Calculated properties

| Crystal | Space group | Theory | Modulus of rigidity (G) [GPa] | E [GPa] |
|---|---|---|---|---|
| orthorhombic RhIrGe | Pnma, No. 62 | r2SCAN | 82 | 221 |
| Zr15GeO32 | I-42m | r2SCAN | 39 | 107 |
| monoclinic VAl4 | P21/m, No. 11 | r2SCAN | 89 | 216 |
| orthorhombic RhPd2Au3Be4 | Amm2, No. 38 | r2SCAN | 66 | 175 |
| half-Heusler MgNiSb | F-43m, No. 216 | r2SCAN | 51 | 128 |
| tetragonal ordered MgTe0.5Se0.5 | I-42d, No. 122 | r2SCAN | 16 | 42 |
| monoclinic Na2ZnSiO4 (sodium zinc orthosilicate) | Pc, No. 7 | r2SCAN+rVV10 | 33 | 89 |
| tetragonal Hf2ZrC2N | P4/nmm, No. 129 | PBEsol | 191 | 459 |
| rhombohedral Zr2Ir3AlGe | R3m, No. 160 | PBEsol | 85 | 223 |
| tetragonal LuSiO3 | P41212, No. 92 | r2SCAN | 79 | 204 |
| monoclinic ordered Cs0.5Li1.5Si2O5 | C2/m, No. 12 | r2SCAN+rVV10 | 38 | 96 |
| MgNiGa2 | Cmcm | r2SCAN+rVV10 | 45 | 118 |
| monoclinic BiAlSn6O16 | C2/m, No. 12 | r2SCAN | 96 | 248 |
| monoclinic Sn9As6OS2 | Cm, No. 8 | r2SCAN | 22 | 56 |
| rhombohedral LuCuZn2O4 | R-3m, No. 166 | r2SCAN | 42 | 115 |
| tetragonal LiY2I3 | I4/mmm, No. 139 | r2SCAN | 15 | 35 |
| rhombohedral Sc5N4 | R-3m, No. 166 | r2SCAN+rVV10 | 89 | 225 |
| trigonal TaMoC | P31m, No. 157 | r2SCAN | 155 | 396 |
| KB4CN3 | P-6m2 | r2SCAN | 57 | 141 |
| rhombohedral La2Ir5Ga2 | R-3m, No. 166 | r2SCAN | 80 | 210 |
| Pb2HfO6 | Pbcn | r2SCAN | 60 | 158 |
| tetragonal WAl | P4/nmm, No. 129 | r2SCAN | 124 | 308 |
| triclinic Cs2Be7FeHf8Te8 | P1, No. 1 | r2SCAN+rVV10 | 28 | 70 |
| LaReO4(CO3) | Pca21 | r2SCAN+rVV10 | 20 | 53 |